At the r²SCAN level, N on C's site next to a vacancy of Si in 4H-SiC (P63mc) (remark: N_C–v_Si can rearrange into a lower defect) shows a donor level (0/+1) above E_v of -0.17 eV, an acceptor level (-1/0) above E_v of 1.05 eV, a double acceptor level (-2/-1) above E_v of 1.95 eV and a triple acceptor level (-3/-2) above E_v of 2.35 eV.
At the r2SCAN on a learned potential's paths level, diffusion of interstitial B in iron monoboride (Cmcm) (path: the easiest) shows a migration energy barrier of 1.28 eV.